According to rev-vdW-DF2, cluster of 6 In atoms on freestanding single-layer MoS₂ with one S vacancy per 16 top-layer S sites (without surface reaction) (remark: the same calculation in r2SCAN+rVV10 missed its lab check; a larger cell may hold a lower, longer shape; the flat form isn't level) has an energy of the heaped or upright form less the flat-lying form of 0.11 eV. At the rev-vdW-DF2 level, a 4-atom W cluster on bare α-Al2O3(0001) (unreacted with the surface) (remark: the same calculation in r2SCAN+rVV10 missed its lab check; the flat form isn't level) shows an energy of the heaped or upright form less the flat-lying form of -0.52 eV. At the r²SCAN+rVV10 level, W3 cluster adsorbed on monolayer WS₂ (without surface reaction) (remark: this method missed its lab check; rests on an intact structure that is metastable against reacting with the surface; the flat form isn't level) shows an energy of the heaped or upright form less the flat-lying form of 0.08 eV. At the rev-vdW-DF2 level, Cu_2/Si(100)-(2×1) with each dimer capped by one NH₂ and one H, all NH₂ groups lying along one side of the row (without surface reaction) (remark: the same calculation in r2SCAN+rVV10 missed its lab check; may include a change of the surface itself; an atom lies within the surface; a much lower form may have been missed; rests on an intact structure that is metastable against reacting with the surface; the heaped form may be barely stable, or a saddle) shows an energy of the heaped or upright form less the flat-lying form of 1.08 eV. According to r²SCAN+rVV10, W_5 on clean Ta-terminated θ-TaN(0001) (without surface reaction) (remark: this method missed its lab check; a larger cell may hold a lower, longer shape; the slab's magnetism may be an artefact) has an energy of the heaped or upright form less the flat-lying form of 1.31 eV. At the rev-vdW-DF2 level, a supported Sb_3 cluster on bare GaN(101̄0) (without surface reaction) (remark: the same calculation in r2SCAN+rVV10 missed its lab check) shows an energy of the heaped or upright form less the flat-lying form of 1.28 eV. At the DFT (PBEsol) level, a supported Au_2 cluster on bare AlN(101̄0) (without surface reaction) (remark: the same calculation in r2SCAN+rVV10 missed its lab check) shows an energy of the heaped or upright form less the flat-lying form of 0.96 eV. At the RPBE level, tungsten cluster containing 6 atoms, supported on tantalum(110) (without surface reaction) (remark: the same calculation in r2SCAN+rVV10 missed its lab check) shows an energy of the heaped or upright form less the flat-lying form of 1.69 eV. At the r²SCAN+rVV10 level, a 6-atom Mo cluster on bare Si0.5Ge0.5(100), with buckled dimers (p(2×2)) (unreacted with the surface) (remark: this method missed its lab check; may include a change of the surface itself; an atom lies within the surface; a larger cell may hold a lower, longer shape; rests on an intact structure that is metastable against reacting with the surface; the flat form isn't level) shows an energy of the heaped or upright form less the flat-lying form of -1.54 eV. According to r²SCAN+rVV10, a 5-atom Ag cluster on bare monoclinic HfO2(-111) (unreacted with the surface) (remark: this method missed its lab check; the heaped form may be barely stable, or a saddle) has an energy of the heaped or upright form less the flat-lying form of 0.33 eV. According to RPBE, manganese cluster containing 5 atoms, supported on tungsten(110) (without surface reaction) (remark: the same calculation in r2SCAN+rVV10 missed its lab check) has an energy of the heaped or upright form less the flat-lying form of 1.19 eV. At the DFT (PBEsol) level, a 5-atom Ag cluster on monolayer h-BN (unreacted with the surface) (remark: the same calculation in r2SCAN+rVV10 missed its lab check; the program warned about an electronic state) shows an energy of the heaped or upright form less the flat-lying form of 0.07 eV. At the HSE06+D3(BJ)//r²SCAN+rVV10 level, Cu2 cluster adsorbed on monolayer MoTe₂ (without surface reaction) (remark: the same calculation in r2SCAN+rVV10 missed its lab check) shows an energy of the heaped or upright form less the flat-lying form of 0.11 eV. According to DFT (PBEsol), rhodium cluster containing 6 atoms, supported on silver(111) (without surface reaction) (remark: the same calculation in r2SCAN+rVV10 missed its lab check; the program warned about an electronic state) has an energy of the heaped or upright form less the flat-lying form of 0.40 eV. At the r²SCAN+rVV10 level, gold cluster containing 5 atoms, supported on aluminum(111) (without surface reaction) (remark: this method missed its lab check; a larger cell may hold a lower, longer shape) shows an energy of the heaped or upright form less the flat-lying form of 0.56 eV. According to RPBE, a supported Ru_5 cluster on bare IrO₂(110) (without surface reaction) (remark: the same calculation in r2SCAN+rVV10 missed its lab check; may include a change of the surface itself; the thin slab distorts) has an energy of the heaped or upright form less the flat-lying form of -0.96 eV.